rev-vdW-DF2 gives demicheleite-(Br) (bismuth sulfobromide) (+3.6% (010) biaxial strain) an electron effective mass m* of 0.38 mₑ.
LDA gives C2H9N4Te4P in Cc (at 2.5 GPa) an electron effective mass m* of 1.40 mₑ.
optB86b-vdW gives Be2Si2P3As in P1 (P1 order with 58% unlike pairs) an electron effective mass m* of 0.30 mₑ.
GLLB-SC gives Ga7AlTe2Se6 in P3m1 (+2% uniaxial strain along [1-100]) (remark: doubtful) an electron effective mass m* of 0.45 mₑ.
HSEsol predicts that C4H8N10O8 in P-1 (at 4.5 GPa) (remark: doubtful) has an electron effective mass m* of 3.55 mₑ.
r2SCAN+D3(BJ) gives carbon dioxide phase III an electron effective mass m* of 0.71 mₑ.
PBEsol predicts that aluminum titanate in Pnnm, orthorhombic (at 20 GPa) has an electron effective mass m* of 1.84 mₑ.
r²SCAN predicts that CdP2 in Pna21 (+2% biaxial strain in the (100) plane) has an electron effective mass m* of 0.54 mₑ.
r²SCAN gives Ba₂BiCl in R3̄m, rhombohedral an electron effective mass m* of 0.43 mₑ.
HSE06 gives KLiPb₂S₃ in Cm, monoclinic an electron effective mass m* of 0.64 mₑ.
r²SCAN predicts that Sr₂Ca₄SeTe₅ in C2/m, monoclinic (+2% uniaxial strain parallel to [010]) (remark: doubtful) has an electron effective mass m* of 0.37 mₑ.
HSE06 predicts that KGeP in R3m, rhombohedral has an electron effective mass m* of 0.31 mₑ.
r²SCAN gives zinc oxide in P3m1, trigonal (+2.4% (0001) biaxial strain) an electron effective mass m* of 0.18 mₑ. Experiment gives unstrained ZnO (wurtzite, P63mc) an electron mass of 0.28 m_e (isotropic).
PBEsol predicts that Pb₂Mg₂SSe₃ in P4mm, tetragonal (at 6 GPa) has an electron effective mass m* of 0.24 mₑ.
HSE06 gives MgZn₂Cl₆ in C2/m, monoclinic (-2.25% (001) biaxial strain) an electron effective mass m* of 0.41 mₑ.
revTPSS predicts that Mo4SSe3Te4 in Cm (+1.2% shear strain between [010] and [100]) has an electron effective mass m* of 0.62 mₑ.